| Compound | System | Theory | Remark | Result |
|---|---|---|---|---|
| pristine W(110) | tricarbonyl(cycloheptatriene)molybdenum adsorbed on a full inhibitor layer of butanal (bound by butanal → C4H7O* + ½ H2; 4.0 per nm²), less one molecule per cell,, 1.48 nm² cell | rev-vdW-DF2//r2SCAN+rVV10 | not checked against measurements; the adsorbed molecule has taken so much charge that it has all but reacted; the inhibitors move aside, over an unknown barrier | E_ads of the molecule (negative = bound) -2.54 eV |
| aminated monoclinic HfO2(001), with 3.8 bridging NH2 and 3.8 bridging OH per nm² | reaction N-H* + HfCl4 → N-HfCl3* + HCl at a full inhibitor layer of aniline (bound by aniline + NH2* → C6H6N* + NH3; 3.8 per nm²), less one molecule per cell,, 1.06 nm² cell | ωB97M-V//r2SCAN+rVV10 | not checked against measurements; the slab has a lower form | apparent activation energy relative to the separated reactants -0.98 eV; ETS − EIS, with the adsorbed state as initial state (IS) 1.39 eV; ΔE‡ shift of the TS level by the inhibitor (inhibited − uninhibited, best site on each) 0.09 eV; E(adsorbed products) − E(separated reactants) -1.45 eV; E(separated products) − E(separated reactants) -1.03 eV |
| pristine Ru(0001) | reaction Rh(acac)3 → Rh(acac)2* + acac* (Rh(acac)3 = tris(acetylacetonato)rhodium), 1.57 nm² cell | r2SCAN+rVV10 | this method missed its lab check on barriers; from a constrained structure, not a true saddle | apparent activation energy relative to the separated reactants -3.46 eV |
| pristine TiN(100) | reaction TiBr4 → TiBr3* + Br* at a full inhibitor layer of butanethiol (bound by BuSH → C4H9S* + ½ H2; 5.6 per nm²), less one molecule per cell,, 1.78 nm² cell, gas at 10 Pa | transition-state theory on optB88-vdW//r2SCAN+rVV10 | not checked against measurements; an unconfirmed saddle; the inhibitors move aside, over an unknown barrier; the reference layer relaxed to a lower form; with estimated vibrations | Arrhenius activation energy at 400 °C, relative to the adsorbed state 1.18 eV; log10 of the rate constant from the adsorbed state in s⁻¹ at 400 °C 3.2; log10 of the forward rate per site in s⁻¹ at 400 °C, ignoring the reverse reaction -6.0 |
| Si₀.₅Ge₀.₅(100) carrying OH on the Si and H on the Ge of each dimer, alternately on either side of the row | reaction MoO2Cl2 → MoOCl2(H)* + O* (in which the surface's Si-Ge bond parts, with what it took from the surface in brackets, with further changes of bonds), 1.22 nm² cell | optB88-vdW//r2SCAN+rVV10 | r2SCAN+rVV10 missed its lab check on barriers; a lower, reacted state exists; one random arrangement of the alloy | ETS − EIS, with the adsorbed state as initial state (IS) 0.81 eV |
| adsorbate-free amorphous Al₂O₃ | reaction Ru(tmm)(CO)3 → Ru(tmm)(CO)2* + CO (Ru(tmm)(CO)3 = tricarbonyl(trimethylenemethane)ruthenium) at a full inhibitor layer of aniline (bound by aniline → C6H6N* + H*; 2.7 per nm²), less one molecule per cell,, 1.11 nm² cell, gas at 10 Pa | transition-state theory on ωB97M-V//r2SCAN+rVV10 | not checked against measurements; an unconfirmed saddle; one patch of a glass that a learned potential made; with estimated vibrations | log10 of net reaction events per site per second at 150 °C, disregarding competing reactions -10.0; log10 of net reaction events per site per second at 250 °C, disregarding competing reactions -8.0; log10 of net reaction events per site per second at 350 °C, disregarding competing reactions -6.6 |
| pristine Co(0001) | reaction HfCl4 → HfCl3* + Cl* at a full inhibitor layer of butylphosphonic acid (bound by BuPO3H2 → PC4H10O3* + ½ H2; 5.4 per nm²), less one molecule per cell,, 1.47 nm² cell | r2SCAN+rVV10 | not checked against measurements; from a constrained structure, not a true saddle; the inhibitors move aside, over an unknown barrier; the top may be a constrained point on the way into the layer | apparent activation energy relative to the separated reactants -0.50 eV; ΔE‡ shift of the TS level by the inhibitor (inhibited − uninhibited, best site on each) 1.57 eV |
| amorphous MoO3 with 4.1 OH per nm² (a model of molybdenum's native oxide) | reaction O-H* + Hf(NMe2)4 → O-Hf(NMe2)3* + HNMe2 (Hf(NMe2)4 = tetrakis(dimethylamido)hafnium) at a full inhibitor layer of 3-hexyne (bound by hexyne + H* → C6H11*; 2.7 per nm²), less one molecule per cell,, 1.46 nm² cell | optB88-vdW//r2SCAN+rVV10 | not checked against measurements; a surface atom is drawn up, over an unknown barrier; from a constrained structure, not a true saddle; one patch of a glass that a learned potential made | apparent activation energy relative to the separated reactants -1.51 eV |
| pristine Cu(111) | reaction [C4H11O3Si]H* + HfCp(NMe2)3 → [C4H11O3Si]Hf(C5H5)(NMe2)2* + HNMe2 (HfCp(NMe2)3 = (cyclopentadienyl)tris(dimethylamido)hafnium) at a full inhibitor layer of butyltrihydroxysilane (bound by Si(nBu)(OH)3 → SiC4H11O3* + ½ H2; 5.4 per nm²), less one molecule per cell,, 1.48 nm² cell, gas at 10 Pa | transition-state theory on optB88-vdW//r2SCAN+rVV10 | not checked against measurements; from a constrained structure, not a true saddle; the final products' energy is unknown; the reference layer relaxed to a lower form; with estimated vibrations | log10 of net reaction events per site per second at 150 °C, disregarding competing reactions -23.9; log10 of net reaction events per site per second at 250 °C, disregarding competing reactions -19.9; log10 of net reaction events per site per second at 350 °C, disregarding competing reactions -17.1 |
| pristine Pt(111) | reaction Ru(EtCp)(dmpd) → Ru(EtCp)* + dmpd* (Ru(EtCp)(dmpd) = (2,4-dimethylpentadienyl)(ethylcyclopentadienyl)ruthenium), 1.07 nm² cell | r2SCAN+rVV10 | not checked against measurements; its electronic state is in doubt | E(adsorbed products) − E(separated reactants) -3.48 eV |
| disordered RuO2 layer on Ru(0001), with 3.8 OH per nm² (a model of ruthenium's native oxide) | HfCl4 adsorbed on a full inhibitor layer of 3-hexyne (bound by hexyne → C6H10*; 0.6 per nm²), 1.57 nm² cell, gas at 10 Pa | transition-state theory on r2SCAN+rVV10 | not checked against measurements; one patch of a glass that a learned potential made; with estimated vibrations | log10 of the equilibrium fractional coverage by the intact molecule at 250 °C, ignoring reactions 0.0 |
| pristine Mo(110) | reaction MoF6 → MoF4* + F* + F* at a full inhibitor layer of acetic acid (bound by AcOH → C2H3O* + O* + ½ H2; 3.9 per nm²), less one molecule per cell,, 1.54 nm² cell, gas at 10 Pa | transition-state theory on rev-vdW-DF2//r2SCAN+rVV10 | not checked against measurements; from a constrained structure, not a true saddle; other bonds change too; with estimated vibrations | log10 of net reaction events per site per second at 250 °C, disregarding competing reactions 2.6; log10 of net reaction events per site per second at 400 °C, disregarding competing reactions -0.7; log10 of net reaction events per site per second at 550 °C, disregarding competing reactions -2.8 |
| Si(110), with one H on each top Si atom | reaction Si-H* + HfCl4 → Si-Cl* + HfHCl3, 1.25 nm² cell | rev-vdW-DF2//r2SCAN+rVV10 | not checked against measurements | E(adsorbed products) − E(separated reactants) 0.71 eV; E(separated products) − E(separated reactants) 1.13 eV; desorption energy of the gaseous by-product 0.41 eV |
| amorphous WO3 with 4.1 OH per nm² (a model of tungsten's native oxide), carrying the product of O-H* + Ru(cymene)(chd) → O-Ru(chd)(cymene·H)* | reaction Ru(chd)(cymene·H)* + H2 → RuH(chd)* + cymene·H2 (with further changes of bonds), 1.46 nm² cell | rev-vdW-DF2//r2SCAN+rVV10 | not checked against measurements; a lower path may exist; one patch of a glass that a learned potential made | ETS − EIS, with the adsorbed state as initial state (IS) 1.06 eV; apparent activation energy relative to the separated reactants 0.98 eV |
| bare Mo(110) versus amorphous InGaZnO4 with 6.9 OH per nm² | initial uptake of bis(ethylbenzene)molybdenum with no inhibitor, precursor at 10 Pa | transition-state theory on rev-vdW-DF2//r2SCAN+rVV10 (no better than guessing on published processes) | this method missed its lab check on sticking probabilities; first steps on ideal surfaces, not a film's selectivity; one patch of a glass that a learned potential made; the slab has a lower form; this approach missed its lab check on selectivity; uptake on InGaZnO4 may be too low; uptake on Mo(110) may be too high | decadic logarithm of the uptake rate ratio r(Mo(110))/r(InGaZnO₄) at 150 °C 9.9; decadic logarithm of the uptake rate ratio r(Mo(110))/r(InGaZnO₄) at 250 °C 9.0; decadic logarithm of the uptake rate ratio r(Mo(110))/r(InGaZnO₄) at 350 °C 8.3 |
| a-SiO₂ with a surface OH coverage of 4.1 per nm² | reaction O-[C3H9Si]* + Si(NCO)4 → O-Si(NCO)3* + [C3H9Si]NCO at a full inhibitor layer of (dimethylamino)trimethylsilane (bound by SiMe3(NMe2) + H* → SiC3H9* + C2H7N; 2.8 per nm²), 1.45 nm² cell | r2SCAN+rVV10 | not checked against measurements; one patch of a glass that a learned potential made; the slab has a lower form | E(adsorbed products) − E(separated reactants) -0.73 eV |